First-principles data

Formula  System  Functional  Remark  Result
Si(CH3)3(N(C(CH3)(NCH3))(CH3)) adsorbed on Ir(111)  -  optB88-vdW//rev-vdW-DF2  the same calculation in rev-vdW-DF2 missed its lab check  adsorption energy, with more negative values meaning stronger binding -1.95 eV; reaction energy of formation from gaseous CH₄, NH₃, SiH₄ and H₂ 2.87 eV
imidazole adsorbed on amorphous SiO2 with 4.1 Si-CH3 per nm²  non-dissociative adsorption, θ = 0.69 nm⁻²  r²SCAN+rVV10  not checked against measurements; one small patch, and a learned potential made the glass  Ead (negative values indicate attraction to the surface) -0.72 eV
atomic Br adsorbed on bare anatase TiO2(101)  0.86 adsorbates per nm²  rev-vdW-DF2//r²SCAN+rVV10  not checked against measurements  Ead (negative values indicate attraction to the surface) -0.55 eV; adsorption energy referenced to half a gas-phase Br₂ molecule 0.69 eV
Mo(CH2CHCH2)Cp(CO)2 adsorbed on Mo(110) precovered with 4.6 NH per nm²  in-plane cell area 1.75 nm²  optB88-vdW//rev-vdW-DF2  the same calculation in rev-vdW-DF2 missed its lab check on clean surfaces  adsorption energy, with more negative values meaning stronger binding -4.47 eV
H₂O₂/a-Si₃N₄ (4.3 NH₂ nm⁻², 4.3 NH nm⁻²)  non-dissociative adsorption, θ = 0.86 nm⁻²  r²SCAN+rVV10  not checked against measurements; one small patch, and a learned potential made the glass; the surface is metastable, as it has a lower form  Ead (negative values indicate attraction to the surface) -1.04 eV
SiH₂Cl₂ on bare h-La₂O₃(0001)  non-dissociative adsorption, θ = 0.83 nm⁻²  r²SCAN+rVV10  not checked against measurements; at best metastable, as a reacted form is lower in r2SCAN+rVV10  Ead (negative values indicate attraction to the surface) -1.34 eV
GaEt3 adsorbed on Si(100)-(2×1), with one H on each dimer atom  non-dissociative adsorption, θ = 0.85 nm⁻²  HSE06-D3//r²SCAN+rVV10  not checked against measurements  Ead (negative values indicate attraction to the surface) -0.77 eV
tetrahydrofuran adsorbed on hydroxylated α-Al2O3(0001), with 15.3 bridging OH per nm²  non-dissociative adsorption, θ = 0.73 nm⁻²  ωB97M-V//r²SCAN+rVV10  not checked against measurements  Ead (negative values indicate attraction to the surface) -0.70 eV
HBr adsorbed on the Ru(0001)(2×2)-O surface with O in hcp hollows at 1/4 ML  non-dissociative adsorption, θ = 0.99 nm⁻²  vdW-DF2  not checked against measurements; at best metastable, as a reacted form is lower in r2SCAN+rVV10  Ead (negative values indicate attraction to the surface) -0.46 eV
RuO4 adsorbed on 4H-SiC(0001), with one OH on each top Si atom  coverage 1.02 per nm², intact  HSE06-D3//r²SCAN+rVV10  not checked against measurements; the gap nearly closes, so it's sensitive to the cell and method; an idealized termination  Ead (negative values indicate attraction to the surface) -0.41 eV
H₂O adsorbed on GaN(0001) with NH₂ on 3/4 of the top Ga atoms and NH₃ on the remaining 1/4  non-dissociative adsorption, θ = 0.95 nm⁻²  HSE06-D3//r²SCAN+rVV10  not checked against measurements; the slab has an unscreened polarization field  Ead (negative values indicate attraction to the surface) -0.34 eV
EtSH adsorbed on hydroxylated bixbyite Y2O3(111), with 3.1 bridging OH per nm²  non-dissociative adsorption, θ = 0.52 nm⁻²  r²SCAN+rVV10  not checked against measurements; at best metastable, as a reacted form is lower in r2SCAN+rVV10  Ead (negative values indicate attraction to the surface) -0.84 eV
SiMe3(OMe) adsorbed on Si0.5Ge0.5(100)-(2×1), with one H on each dimer atom  coverage 0.82 per nm², intact  RPBE-D3//r²SCAN+rVV10  not checked against measurements; one random arrangement of the alloy  Ead (negative values indicate attraction to the surface) -0.36 eV
EtSH adsorbed on amorphous InGaZnO4 with 6.9 OH per nm²  non-dissociative adsorption, θ = 0.86 nm⁻²  r²SCAN+rVV10  not checked against measurements; one small patch, and a learned potential made the glass; the surface is metastable, as it has a lower form  Ead (negative values indicate attraction to the surface) -0.82 eV
AlCl₃/Ti(0001), clean surface  non-dissociative adsorption, θ = 0.84 nm⁻²  vdW-DF2  the same calculation in r2SCAN+rVV10 missed its lab check; may include a change of the slab's magnetic state; counts from the monomer, though the vapour can be largely dimers; at best metastable, as a reacted form is lower in r2SCAN+rVV10  Ead (negative values indicate attraction to the surface) -2.79 eV
MoCl₅ adsorbed on TiN(111) with a full monolayer of NH at the next N lattice sites  non-dissociative adsorption, θ = 1.08 nm⁻²  vdW-DF2  not checked against measurements; an idealized termination  Ead (negative values indicate attraction to the surface) -2.04 eV
WF₆ + chlorinated monoclinic HfO₂(-111) system with 2.3 terminal and 6.9 bridging Cl per nm²  non-dissociative adsorption, θ = 0.76 nm⁻²  HSE06-D3//r²SCAN+rVV10  not checked against measurements  Ead (negative values indicate attraction to the surface) -0.42 eV
BCl₃/Ge(100)-(2×1) with OH and H on opposite ends of each dimer and every OH on the same side of the row  non-dissociative adsorption, θ = 0.78 nm⁻²  rev-vdW-DF2//r²SCAN+rVV10  not checked against measurements; at best metastable, as a reacted form is lower in r2SCAN+rVV10  Ead (negative values indicate attraction to the surface) -1.36 eV
C₂H₆* on Al-terminated Al₃Ti(110)  -  r²SCAN+rVV10//rev-vdW-DF2  the same calculation in rev-vdW-DF2 missed its lab check  adsorption energy, with more negative values meaning stronger binding -0.20 eV; formation energy relative to CH₄(g) and H₂(g) 0.60 eV
adsorbed CH₃NC(CH₃)NCH₂ on the Ru/Si-terminated (110) surface of CsCl-type RuSi  -  r²SCAN+rVV10//rev-vdW-DF2  the same calculation in rev-vdW-DF2 missed its lab check  adsorption energy, with more negative values meaning stronger binding -2.47 eV; formation energy taking CH₄(g), NH₃(g) and H₂(g) as reference states 4.45 eV
SiH3(NMe2) adsorbed on bare GaAs(110)  non-dissociative adsorption, θ = 0.74 nm⁻²  rev-vdW-DF2//r²SCAN+rVV10  the same calculation in r2SCAN+rVV10 missed its lab check  Ead (negative values indicate attraction to the surface) -0.73 eV
COS precursor or reactant on an unpassivated cubic TaN (100) surface, distorted  non-dissociative adsorption, θ = 0.65 nm⁻²  r²SCAN+rVV10  this method missed its lab check; the thin slab distorts; the surface is metastable, as it has a lower form; a bond of the surface opens  Ead (negative values indicate attraction to the surface) -2.81 eV
NEt3 adsorbed on amorphous Si2N2O with 1.7 NH2, 3.4 OH and 3.4 NH per nm²  non-dissociative adsorption, θ = 0.85 nm⁻²  RPBE-D3//r²SCAN+rVV10  not checked against measurements; one small patch, and a learned potential made the glass; the surface is metastable, as it has a lower form  Ead (negative values indicate attraction to the surface) -0.86 eV
hexafluorobutadiene adsorbed on bare InP(110)  coverage 0.68 per nm², intact  r²SCAN+rVV10  this method missed its lab check  Ead (negative values indicate attraction to the surface) -1.26 eV